## rhombohedral CrV3Te6 (#148)
PBE results
remark: doubtful: the cell and its end members may not have kept one structure
energy of mixing from V2Te3 and Cr2Te3 in the R-3 structure: -3.726 meV/atom